Calculated properties

Within ωB97M-V//ωB97X-D3(BJ), gaseous MgCl(NH2) (name: amidochloromagnesium) is found to have a weight of N-centered 2p orbitals in the vertical-ionization hole orbital of 98 % and a r_rms of the orbital vacated on vertical ionisation of 1.1 Å.

gaseous SiMe3(NMe2) (name: (dimethylamino)trimethylsilane (DMATMS)) was studied in ωB97M-V//ωB97X-D3(BJ), where its weight of N-centered 2p orbitals in the vertical-ionization hole orbital equals 68 %, its weight of H-centered 1s orbitals in the vertical-ionization hole orbital equals 17 %, its weight of C-centered 2p orbitals in the vertical-ionization hole orbital equals 11 % and its r_rms of the orbital vacated on vertical ionisation equals 1.7 Å.

gaseous SiMe2(NMe2)2 (name: bis(dimethylamino)dimethylsilane) was studied in ωB97M-V//ωB97X-D3(BJ), where its weight of N-centered 2p orbitals in the vertical-ionization hole orbital equals 68 %, its weight of H-centered 1s orbitals in the vertical-ionization hole orbital equals 17 %, its weight of C-centered 2p orbitals in the vertical-ionization hole orbital equals 10 % and its r_rms of the orbital vacated on vertical ionisation equals 1.8 Å.

Within ωB97M-V//ωB97X-D3(BJ), gaseous GaMe2(NMe2) (name: (dimethylamido)dimethylgallium) is found to have a weight of N-centered 2p orbitals in the vertical-ionization hole orbital of 71 %, a weight of H-centered 1s orbitals in the vertical-ionization hole orbital of 18 %, a weight of Ga-centered 4p orbitals in the vertical-ionization hole orbital of 6 % and a r_rms of the orbital vacated on vertical ionisation of 1.5 Å.

Within ωB97M-V//ωB97X-D3(BJ), gaseous AlCl(NH2)2 (name: diamidochloroaluminium) is found to have a weight of N-centered 2p orbitals in the vertical-ionization hole orbital of 99 % and a r_rms of the orbital vacated on vertical ionisation of 1.9 Å.